Simulation summary

| Compound | Space group | Case | Theory | Remark | Result |
|---|---|---|---|---|---|
| Fe5Pb | P-3m1 | no spin | PBEsol+SOC | - | density of states within about 0.2 eV of the Fermi level 1.926 states/eV per atom; energy relative to the ferromagnetic start 339.5 meV per Fe atom |
| Ni2Pd2CoFe5 | P4/mmm | ε_biax = +2% in the (001) plane | HISS | - | density of states within about 0.2 eV of the Fermi level 0.290 states/eV per atom; spin polarisation near the Fermi level -34.36 %; largest spin moment on one atom 3.506 μB |
| AgPt4Ca2Sb3 | P-4m2 | - | HSE | doubtful | density of states within about 0.2 eV of the Fermi level 0.317 states/eV per atom |
| InRuNbSc | P4mm | ε_[100] = -0.8%, uniaxial | GGA-PBEsol | - | density of states within about 0.2 eV of the Fermi level 0.787 states/eV per atom; mean Fermi velocity 2.378 10⁵ m/s; energy relative to the unstrained cell 0.812 meV/atom; uniaxial stress, positive in tension -1.682 GPa |
| BePbS2 | R-3m | pressurized to 1.5 GPa | revTPSS | - | density of states within about 0.2 eV of the Fermi level 0.077 states/eV per atom |
| In4AgTi5 | P4/mmm | - | GGA-PBEsol | - | density of states within about 0.2 eV of the Fermi level 0.870 states/eV per atom |
| In3Sn | P63/mmc | - | DFT-LDA | doubtful | density of states within about 0.2 eV of the Fermi level 0.480 states/eV per atom |
| WTa7 | C2/m | sheared by +4.5% between the [010] and [001] axes | r²SCAN | - | density of states within about 0.2 eV of the Fermi level 1.083 states/eV per atom; energy relative to the unstrained cell 7.762 meV/atom; shear stress 3.017 GPa |
| AuIn2Sb | Amm2 | - | HSE12s | - | density of states within about 0.2 eV of the Fermi level 0.297 states/eV per atom; mean Fermi velocity 9.753 10⁵ m/s |
| PdAu3 | I4/mmm | in the Au3Cu lattice | MS1 | - | density of states within about 0.2 eV of the Fermi level 0.305 states/eV per atom |
| Ag3Pt6Rh | P3m1 | - | HSE12 | - | density of states within about 0.2 eV of the Fermi level 0.423 states/eV per atom; spin polarisation near the Fermi level -27.53 %; largest spin moment on one atom 1.690 μB |
| IrSrGe3 | I4mm | under uniaxial strain of +1.5% in the [110] direction, other dimensions fixed | optB88-vdW | - | density of states within about 0.2 eV of the Fermi level 0.338 states/eV per atom |
| V2WFe2 | R-3m | - | GGA-PBEsol | - | density of states within about 0.2 eV of the Fermi level 0.674 states/eV per atom; spin polarisation near the Fermi level 10.25 %; shear modulus (Hill average) 112.4 GPa; Young's modulus (Hill average) 289.9 GPa; elastic constant C11 392.1 GPa; elastic constant C12 156.3 GPa |
| Cr3Ni | Pm-3n | - | MS-PBEl | - | density of states within about 0.2 eV of the Fermi level 1.396 states/eV per atom |
| AlRh4Ti5 | P4/mmm | - | r2SCAN+rVV10 | - | density of states within about 0.2 eV of the Fermi level 1.087 states/eV per atom |
| CuPdTi4 | P4/mmm | in the Zr4PdCu lattice | r²SCAN | - | density of states within about 0.2 eV of the Fermi level 0.838 states/eV per atom; shear modulus (Hill average) 29.73 GPa; Young's modulus (Hill average) 71.42 GPa; elastic constant C11 86.24 GPa; elastic constant C12 8.90 GPa; elastic constant C13 29.36 GPa |